At the r²SCAN + T-matrix and Boltzmann transport level, Mo replacing C (Mo_C) in 4H-silicon carbide (space group P63mc, hexagonal) (4H, C(h) site, q = +2, Mo off-site in an interstitial-vacancy-like geometry, no phonon-carrier scattering, n_def = 1e20 cm⁻³, isotropic average) (remark: this method missed its lab check on dopants that give free carriers; the defect's scattering is probably a little low) shows a relative reduction in κ_ph (300 K) of 72 % and an extra thermal resistivity at T = 300 K of 6.0 m K/kW.